{"formula": "Ni3Si", "sg": "Pm-3m", "case": "Co solute, Δμi ≤ 0 and vacancy E_f ≥ 0 as the only bounds on the rich limits, no limits from other compounds", "xc": "PBEsol on r²SCAN geometries", "remark": "not checked against measurements", "equilibrium Ea for interstitial diffusion from the ground-state site, Ni-rich [eV]": 3.94, "equilibrium Ea for interstitial diffusion from the ground-state site, Si-rich [eV]": 4.65}
{"formula": "TaN", "sg": "P-6m2", "case": "Sb solute, Δμi ≤ 0 and vacancy E_f ≥ 0 as the only bounds on the rich limits, no limits from other compounds", "xc": "optB86b-vdW on r²SCAN geometries", "remark": "not checked against measurements", "equilibrium Ea for interstitial diffusion from the ground-state site, Ta-rich [eV]": 13.28, "equilibrium Ea for interstitial diffusion from the ground-state site, N-rich [eV]": 15.95}